DFT results

Phosphorus hopping between interstitial positions in Ir [#225] (at the highest-energy saddle point for 3D diffusion, P coordinated by 4 Ir) was studied in r2SCAN, where its shortest P-Ir distance equals 2.04 Å, its distance of P from the nearest ideal Ir site equals 1.57 Å and its length of P's hop equals 1.67 Å.